First-principles data

According to PBEsol, ordered ScPt5Sb0.5As0.5 in I4/mmm has a Voigt–Reuss–Hill shear modulus of 72.70 GPa, a Young's modulus E in the Hill approximation of 195.0 GPa, an ω_max(Γ) of the simulation cell of 261.0 cm-1, a mixing energy relative to ScPt5Sb and ScPt5As in the P4/mmm structure of 14.70 meV/atom, a Voigt-Reuss-Hill Poisson ratio ν_VRH of 0.341 and a longitudinal sound velocity vl (polycrystalline) of 4.332 km s⁻¹. According to EAM (force field), A15 Mo3Pt has a Voigt–Reuss–Hill shear modulus of 106.0 GPa, a Young's modulus E in the Hill approximation of 279.9 GPa, a C11 of 441.7 GPa, a C12 of 169.4 GPa, a C44 of 89.58 GPa and a Voigt-Reuss-Hill Poisson ratio ν_VRH of 0.321. At the MACE-MPA-0 (machine-learned potential) level, MgYPt2Si2 in P-3m1 shows a Voigt–Reuss–Hill shear modulus of 51.42 GPa, a Young's modulus E in the Hill approximation of 133.2 GPa, a C11 of 240.5 GPa, a C12 of 103.0 GPa, a C13 of 60.45 GPa and a C33 of 121.2 GPa. According to r2SCAN, Ca3MgO4 in Cmmm has a Voigt–Reuss–Hill shear modulus of 83.34 GPa, a Young's modulus E in the Hill approximation of 204.6 GPa, a Voigt-Reuss-Hill Poisson ratio ν_VRH of 0.227, a longitudinal sound velocity vl (polycrystalline) of 8.352 km s⁻¹, an aggregate shear-wave velocity VS of 4.962 km s⁻¹ and a Debye temperature derived from elastic moduli of 699.5 K. According to SevenNet-0 (machine-learned potential), ScRhCuAl in F-43m has a Voigt–Reuss–Hill shear modulus of 15.14 GPa, a Young's modulus E in the Hill approximation of 43.84 GPa, a C11 of 146.2 GPa, a C12 of 136.6 GPa, a C44 of 31.14 GPa and a Voigt-Reuss-Hill Poisson ratio ν_VRH of 0.448. According to Stillinger-Weber (force field), ordered Cd0.4Hg0.6Se0.4Te0.1S0.5 in Pm has a Voigt–Reuss–Hill shear modulus of 24.92 GPa, a Young's modulus E in the Hill approximation of 65.33 GPa, an ω_max(Γ) of the simulation cell of 362.5 cm-1, a mixing energy relative to Cd2Hg3Se2Te3 and Cd2Hg3Se2S3 in the R3m structure of 15.45 meV/atom, a Voigt-Reuss-Hill Poisson ratio ν_VRH of 0.311 and a longitudinal sound velocity vl (polycrystalline) of 3.614 km s⁻¹. At the PBEsol level, RbKPtTe2 in Imm2 shows a Voigt–Reuss–Hill shear modulus of 10.11 GPa, a Young's modulus E in the Hill approximation of 26.68 GPa, a Voigt-Reuss-Hill Poisson ratio ν_VRH of 0.319, a longitudinal sound velocity vl (polycrystalline) of 2.566 km s⁻¹ and an aggregate shear-wave velocity VS of 1.323 km s⁻¹. At the BEEF-vdW level, ordered GaP0.5Sb0.25As0.25 in Pm shows a Voigt–Reuss–Hill shear modulus of 39.05 GPa, a Young's modulus E in the Hill approximation of 95.99 GPa, an ω_max(Γ) of the simulation cell of 347.7 cm-1, a mixing energy relative to Ga2PSb and Ga2PAs in the Pmc21 structure of 13.58 meV/atom, a Voigt-Reuss-Hill Poisson ratio ν_VRH of 0.229 and a calculated Vickers hardness (empirical relation) of 5.896 GPa.